Calculated properties

## Cd(OH)Cl [P63mc]
r²SCAN+rVV10 results
magnetization M: 0.00 μB per atom

## monoclinic Cu2ZrCl6 [Cm]
r²SCAN+rVV10 results
average volume per atom: 22.9 A^3/atom

## tetragonal Ti5Te4 [I4/m]
r²SCAN results
solar absorption efficiency of a flat surface: 50 %
plasmonic figure of merit −ε′/ε″ at 800 nm: 0.14
optical reflectance for 800 nm light: 53 %
daylight transmittance at a film thickness of 10 nm: 42 %

## monoclinic WPdP8 [C2]
r²SCAN results
magnetization M: 0.00 μB per atom

## tetragonal Ba3ReN4F [I4/mcm]
r²SCAN results
E_form: -1.58 eV atom⁻¹

## hexagonal Ra3Au [P6_322]
r²SCAN results
density: 6.19 g/cm³
cohesive energy: 2.35 eV atom⁻¹

## rhombohedral Ge2TeSe [R3m]
r²SCAN+rVV10 results
static k value: 72.9

## Tc2Be [I4/mcm]
isotropic Eliashberg theory in PBEsol results
isotropic Eliashberg Tc: 1.6 K

## chalcopyrite cadmium germanium phosphide
evGW0 results
calculated energy gap: 1.73 eV
measured: band gap 1.8 eV (0 K)

## K4CaMg3F12 [Im-3m]
a learned potential, quasi-harmonic to first order, on a structure that the potential relaxed and DFT didn't results
direction-averaged linear CTE at room temperature (MLIP): 16.7 ×10⁻⁶ K⁻¹
average linear CTE (300–1000 K, MLIP): 18.6 ×10⁻⁶ K⁻¹
mean Grüneisen constant at room temperature using a machine-learned force field: 1.32
(∂P/∂T)_V at room temperature from a machine-learned interatomic potential: 3.50 MPa/K
MLIP-predicted coefficient of thermal expansion αa at room temperature: 16.7 ×10⁻⁶ K⁻¹
linear thermal expansion coefficient along the b axis at room temperature from a machine-learned potential: 16.7 ×10⁻⁶ K⁻¹

## orthorhombic TiW2NiB3 [Cmc2_1]
r²SCAN+rVV10 results
charge-current spin polarization Pj (majority spin positive): 0.0 %
root-mean-square band velocity at EF: 3.41 10⁵ m/s
minimum plasma energy ħω_p over all directions: 2.77 eV
resistivity–mean free path product: 16.6 10⁻¹⁶ Ω m²
ρλ along the best axis: 13.1 10⁻¹⁶ Ω m²
ρλ figure of merit along the least favorable axis: 23.4 10⁻¹⁶ Ω m²

## Ga4GeSiS2 [I-4]
r²SCAN results
static k value: 14.6